Compound	Symmetry	System	Functional	Remark	Result
MoCo5	P-62m	(10-10) surface, 11.3 Å film	MACE-MPA-0 (machine-learned potential)	-	surface energy 2.87 J/m²
In₂AlSb₃	Imm2, No. 44	(0 1 0)-oriented surface, 20.3 Å thick	LDA	doubtful: it includes the strain energy of another functional's geometry	surface energy 0.53 J/m²
YBiO₄	P2/c, No. 13	(0 0 1)-oriented surface, 10.9 Å thick	GGA-PBEsol	-	VBM depth below vacuum 7.30 eV
U2Ni12P7	P-6	neutral P vacancy (7-fold site), 42-atom cell, from the pure elements	GGA-PBEsol	-	E_f 3.28 eV
TiVGe	I4/mmm, No. 139	-	PET-OMat-S (machine-learned potential)	-	isotropic shear modulus μ (Hill approximation) 57.20 GPa; aggregate Young's modulus Y (VRH) 152.0 GPa; elastic stiffness coefficient c11 175.6 GPa; elastic stiffness coefficient c12 149.4 GPa; elastic stiffness coefficient c13 103.4 GPa; elastic stiffness coefficient c33 274.9 GPa
Ti₄GeC₂Bi	P6̄m2, No. 187	neutral Ti(Bi) center, 32 atoms/cell	r²SCAN	-	average outward displacement of the defect's nearest neighbors -0.013 Å; greatest distance moved by any host atom 0.050 Å
La₃RhPt₂In₃	P31m, No. 157	neutral V(In) center, 27 atoms/cell	GGA-PBEsol	-	mean density of states in a window of roughly ±0.4 eV centred on EF 0.723 states/eV per atom
Mg14YSn	Amm2	Ag substituting for Mg (site 4 of 7), 1 in 42	r²SCAN	-	energy of substitution -0.31 eV